We ran HSE06 on the cesium fluorosulfonate(010) surface [#14] (outermost layer OF, subsurface Cs, from the bulk band edges) and found that its electron affinity (EA) is 0.86 eV.

When the (001) surface of Zn2Si2SbAs3 [C2] (ending in half a plane of Sb over Zn, from the bulk band edges) is calculated with r2SCAN, the electron affinity (EA) is 3.64 eV.

We ran r²SCAN+U on the ordered Ba0.5Sr0.5Fe2O4(0001) surface [#162] (outermost layer a half layer of BaO2, subsurface 2 Fe, from the bulk band edges) and found that its electron affinity (EA) is 1.68 eV.

When the terbium triformate(11-20) surface [#160] (outermost layer O, subsurface H, C and O, from the bulk band edges) is calculated with r2SCAN (remark: 4f levels left out), the electron affinity (EA) is 2.15 eV.

When the GeS7Sb4(001) surface [#11] (outermost layer S, subsurface Sb, from the bulk band edges) is calculated with r²SCAN+rVV10, the electron affinity (EA) is 4.34 eV.

We ran HSE06 on the potassium chlorostannate(010) surface [#14] (outermost layer Cl, subsurface Cl, from the bulk band edges) and found that its electron affinity (EA) is 4.32 eV.

When the BGaO4Pb(101) surface [#62] (outermost layer O, subsurface B, Pb, 2 O, Pb and O, from the bulk band edges) is calculated with HSE06, the electron affinity (EA) is 3.08 eV.

When the BaCoO6Se2(101) surface [#62] (outermost layer Ba, subsurface 2 O, from the bulk band edges) is calculated with r²SCAN+U, the electron affinity (EA) is 1.92 eV.

We ran HSE06 on the (001) surface of Al4(P2S6)3 [C2] (ending in 9 S over 3 P, from the bulk band edges) and found that its electron affinity (EA) is 3.66 eV.

We ran r²SCAN+U on the Ca2CoIrO6(001) surface [#14] (outermost layer a half layer of Ca2O2, subsurface 2 O, CoIr, 2 O, Ca2O2 and 2 O, from the bulk band edges) and found that its electron affinity (EA) is 3.20 eV.

We ran HSE06 on the potassium triniobate(010) surface [#63] (outermost layer K, subsurface 2 O, from the bulk band edges) and found that its electron affinity (EA) is 2.60 eV.

When the double perovskite Ba2MgO6Te(111) surface (outermost layer a half layer of Mg, subsurface BaO3, from the bulk band edges) is calculated with HSE06, the electron affinity (EA) is 1.12 eV.

We ran HSE06 on the Al2Ba3P4(011) surface [#62] (outermost layer Ba, subsurface AlP, from the bulk band edges) and found that its electron affinity (EA) is 1.97 eV.

When the (001) surface of CaWO4 [I41/a] (ending in 2 O over CaW, from the bulk band edges) is calculated with r2SCAN, the electron affinity (EA) is 3.31 eV.

When the double perovskite Ba2MgO6U(110) surface (outermost layer a half layer of O, subsurface Ba2MgUO2, from the bulk band edges) is calculated with r2SCAN, the electron affinity (EA) is 3.94 eV.

We ran r²SCAN+rVV10 on the CuGd2RbSe4(100) surface [#63] (outermost layer CuGd2RbSe4, subsurface CuGd2RbSe4, from the bulk band edges) and found that its electron affinity (EA) is 3.39 eV.